DFT results

DFT (r2SCAN) run on Ca2Ag3Zn2 [C2/m] finished: DOS at E_F = 0.40 per eV per atom
DFT (r2SCAN) run on tetragonal ZrTiNb2 [#99] finished: DOS at E_F = 1.33 per eV per atom
DFT (r2SCAN) run on monoclinic Ca3Pt2Zn4 [#12] finished: DOS at E_F = 0.46 per eV per atom
r2SCAN+rVV10 run on tetragonal SrLa2Bi9 [#123] finished: DOS at E_F = 0.55 per eV per atom
DFT (r2SCAN) run on hexagonal Y2Zn6Sn3 [#189] finished: DOS at E_F = 0.20 per eV per atom
DFT (r2SCAN) run on rhombohedral SrMgAgAu [#160] finished: DOS at E_F = 0.43 per eV per atom
DFT (r2SCAN) run on tetragonal MgPd9Cu2 [#123] finished: DOS at E_F = 1.00 per eV per atom
DFT (r2SCAN) run on tetragonal Sc3CoRh2 [#123] finished: DOS at E_F = 0.31 per eV per atom
DFT (r2SCAN) run on tetragonal SrMgRu2Ge2 [#99] finished: DOS at E_F = 0.36 per eV per atom
DFT (r2SCAN) run on monoclinic Pt4ZnSi3 [#6] finished: DOS at E_F = 0.21 per eV per atom
DFT (r2SCAN) run on monoclinic Sr2Ag7Al3 [#10] finished: DOS at E_F = 0.42 per eV per atom
r2SCAN+rVV10 run on tetragonal Cs2Yb2SbP [#99] finished: DOS at E_F = 0.17 per eV per atom